DFT results

At the SevenNet-0 (machine-learned potential) level, the Ru-Co compound RuCo₅ (P2/m, no. 10) (uniaxial strain ε = +1% along [010]) shows a cell volume per atom of 11.3 Å^3/atom. At the r2SCAN meta-GGA level, monoclinic CoSb₂ (P2₁/c, no. 14) (remark: doubtful: it includes the strain energy of another functional's geometry) shows a relative energy E_rel (reference: Pnnm structure) of -7.80 meV atom⁻¹. According to DFT-LDA, ordered Y₃Al₀.₅Ga₀.₅N₄ (C2/m, no. 12) has a hole eff. mass (directional harmonic avg.) of 0.465 m_e. At the DFT-LDA level, the Co-Ag-Al compound CoAgAl₂ (P4/mmm, no. 123) (spins antiparallel between neighbouring (110) planes) shows a cell volume per atom of 13.2 Å^3/atom.